First-principles data

Q: What does r2SCAN+U+rVV10 give for Sn2MnCsCl8 [P-1]?
A: The electron density of states mass is 4.4 m_e, the effective density of conduction states at 300 K is 2.3e+20 per cm³, the distance to the next conduction band of its spin is 2.82 eV, the distance to the conduction bottom of the other spin is 2.15 eV, the hole mass is 2.6 m_e and the hole density of states mass is 3.4 m_e.

Task: estimate the r2SCAN meta-GGA result for CaAl2Si2O7(OH)2·H2O [Cmcm].
Answer: electron density of states mass 0.46 m_e, effective density of conduction states at 300 K 8e+18 per cm³, distance to the next conduction band 0.80 eV, hole mass 2.4 m_e, hole density of states mass 3.6 m_e and effective density of valence states at 300 K 1.7e+20 per cm³